## cubic diamond (carbon), substitutional Ru dopant, charge +1, spin 1/2, about D2d symmetry, nucleus: C with 4 C at 1.53 to 1.55 Å, 3.92 Å from the atom with the most spin, mean of 4 alike
r²SCAN on HSE06 geometries results
remark: not a gapped ground state in this method; in a test radical the isotropic part was over 25% off the all-electron value
isotropic ¹³C hyperfine coupling a: 2.69 MHz
axial ¹³C hyperfine coupling b (A∥ = a + 2b): 0.64 MHz

## 4H-silicon carbide (P63mc, No. 186), complex formed by Ga incorporated on the Si sublattice and C on the Si site, 4H polytype, charge 0, spin 1/2, on the hexagonal site of Si and the quasi-cubic site of Si, about Cs symmetry, nucleus: C with 1 C at 1.59 Å, 2 Si at 1.93 Å and 1 Ga at 2.20 Å, with the most spin
HSE06 hybrid DFT results
isotropic ¹³C hyperfine coupling a: 49.6 MHz
axial ¹³C hyperfine coupling b (A∥ = a + 2b): 41.4 MHz
net spin on the atom (in its Voronoi cell): 0.431 electrons
net s spin on the atom (in its PAW sphere): 0.015 electrons
net p spin on the atom (in its PAW sphere): 0.233 electrons